DFT results

PBE0-D3(BJ)//ωB97X-D3(BJ) run on reaction Sc(NH2)(g) + e⁻ → Sc⁺(g) + NH2⁻(g) + e⁻ (remark: not checked against measurements) finished: minimum energy thermochemically required for the reaction at 0 K = 9.43 eV
PBEsol (partly with r²SCAN force constants) + T-matrix and Boltzmann transport run on B1 MgO, Cd_Mg, neutral, defect concentration 1 × 10²⁰ cm⁻³ (remark: the same calculation in r2SCAN missed its lab check) finished: thermal conductivity (lattice part, 200 K) = 58.2 W/(m·K), thermal conductivity (lattice part, 400 K) = 31.6 W/(m·K), thermal conductivity (lattice part, 600 K) = 20.8 W/(m·K)
PBE0-D3(BJ)/SMD//B3LYP-D4 with no outer waters run on aqueous conversion of [Co(C2H6O2)(H2O)4]²⁺ (octahedral, quartet, ligand bound by 2 alcohol OH, protonated at coordinated alcohol O ×2) to [Co(C2H6O2)(H2O)5]²⁺ (octahedral, quartet, ligand bound by 1 alcohol OH, protonated at alcohol O and coordinated alcohol O), balanced by liquid water; ligand, in any protonation state: ethylene glycol (remark: not checked against measurements) finished: standard Gibbs energy change (ΔG°, 25 °C) = 6.2 kJ mol⁻¹
PBE0-D3(BJ) run on gaseous CBr3 finished: C-Br internuclear separation (center-ligand) = 1.862 Å, central C atomic charge from intrinsic atomic orbitals = -0.32 e, Bader charge of the central C atom = -0.11 e
HSE06-D3(BJ)//r²SCAN+rVV10 with a ωB97M-V cluster correction run on 4H-SiC(0001), with one H on each top Si atom, etch step (*C)3SiH + I(g) → (*C)3Si• + HI(g) (I• taking H), 0.98 nm² cell (remark: not checked against measurements; on the hexagonally stacked one of this polytype's two terraces; without the halogen atom's spin-orbit coupling) finished: energy of adsorption before reaction (negative = favourable) = -0.28 eV, energy of the separated products relative to the separated reactants = 0.85 eV
ωB97M-V//ωB97X-D3(BJ) run on the gas-phase dissociative ionization e⁻ + In(OiPr)3 → In(OiPr)2 + OiPr⁺ (rearranged) + 2 e⁻ (remark: not checked against measurements) finished: minimum energy thermochemically required for the reaction at 0 K = 8.69 eV
ωB97M-V//r²SCAN+rVV10 run on ScF3(100) at its fivefold site, reaction Sc* + F* + Si(CH3)3(OCH3)(g) → Sc(OCH3)* + SiF(CH3)3(g) at a top Sc atom (originally bonded to 5 F), 1.62 nm² cell (remark: not checked against measurements) finished: reaction energy of the ligand's uptake = -0.25 eV
transition-state theory on ωB97M-V//r²SCAN+rVV10 run on methylated amorphous SiO2 with 2.8 × 10¹⁴ Si-CH3/cm² and 1.4 × 10¹⁴ OH/cm² (SiOCH model), reaction [C4H12NSi]* + Ru(acac)2(CO)2 → [C4H12NSi]Ru(acac)2(CO)* + CO (Ru(acac)2(CO)2 = bis(acetylacetonato)dicarbonylruthenium) at a full inhibitor layer of bis(dimethylamino)dimethylsilane (bound by SiMe2(NMe2)2 + H* → SiC4H12N* + C2H7N; 0.7 per nm²), 1.45 nm² supercell, gas pressure 10 Pa (remark: not checked against measurements; one patch of a glass that a learned potential made; the slab may have a lower form; with estimated vibrations) finished: base-10 logarithm of the unimolecular rate constant from the adsorbed state in s⁻¹ at 250 °C = -6.4